Computed values

WSeBr (space group F-43m, No. 216) by mBJ -> calculated TB-mBJ bandgap 1.40 eV